compound & symmetry & system & theory & remark & result & lab value \\
\hline
AlPS$_{4}$ & P$\bar{4}$2c, no. 112 & +2.4% (001) biaxial strain, out-of-plane dimension fixed & PBE+D3(BJ) & without LO-TO splitting & maximum zone-center phonon frequency (no LO-TO splitting) 569 1/cm & - \\
PtCoSi2 & P21 & - & PBE & - & atomic volume 12.8 Å^3/atom & - \\
Cs$_{2}$InBiF$_{6}$ & Fm$\bar{3}$m, no. 225 & - & LDA & - & effective mass of electrons 0.36 m_0 & - \\
AuCd & Pm$\bar{3}$m, no. 221 & in the AuZn lattice & LDA (VWN) & - & density of states N(E) averaged over approximately E$_{F}$ ± 0.2 eV 0.220 states/eV per atom & - \\
WMo & Cmmm, no. 65 & -1% (100) biaxial strain & PBE & - & lowest Γ-point phonon frequency excluding acoustic modes (imaginary reported as negative) 141.7 1/cm & - \\
SiO$_{2}$ & P1, no. 1 & - & HSE06@PBE & - & calculated energy band gap 7.54 eV & SiO2 (phase not stated): band gap = 8.6 eV (bulk) \\
Sc2GaAlN4 & Pmm2 & - & PBE & - & atomic volume 12.1 Å^3/atom & - \\
NbP & P63/mmc & - & PBE & - & mass density 6.450 g/cm³; mean nearest-neighbour (NN) spacing 2.545 Å; lattice parameter a 3.311 Å; cell parameter along the c axis 6.720 Å; shortest interatomic distance involving Nb 2.545 Å & NbP (tetragonal, I41md): density = 6.5 g/cm³ (298 K) \\
CSi7 & Amm2 & - & r2SCAN & - & density of states N(E) averaged over approximately E$_{F}$ ± 0.2 eV 0.054 states/eV per atom & - \\
CaBaHf$_{2}$O$_{6}$ & P4/mmm, no. 123 & - & PBE & - & atomic volume 14.3 Å^3/atom & - \\
Y$_{5}$Al$_{2}$N$_{7}$ & R$\bar{3}$m, no. 166 & in the Sc$_{5}$Al$_{2}$N$_{7}$ lattice & PBE & - & density of states N(E) averaged over approximately E$_{F}$ ± 0.4 eV 0.061 states/eV per atom & - \\
AgGaSi & F$\bar{4}$3m, no. 216 & - & RPBE & - & calculated energy band gap 0.00 eV & - \\